compound & space group & method & result \\
\hline
CsBeIrF6 & P21/m & r2SCAN & density 4.98 g cm⁻³; decomposition energy ΔEd (compound minus competing phases) 98 meV/atom; E_coh 4.40 eV atom⁻¹ \\
Gd3Ag2Al7 & R-3m & r2SCAN & density 6.19 g cm⁻³; decomposition energy ΔEd (compound minus competing phases) -30 meV/atom; E_coh 4.07 eV atom⁻¹; N(EF) 0.34 per eV per atom \\